Computed values

Calculations on Sc3Li4Si4 (scandium lithium silicide) (Immm) with GAM yield a DOS near EF (about ±0.4 eV) of 0.255 states/eV per atom. Calculations on CrTi2ZrN4 (chromium titanium zirconium nitride) (R3m) with MACE-MPA-0 (machine-learned potential) yield a formation energy of -1.38 eV/atom.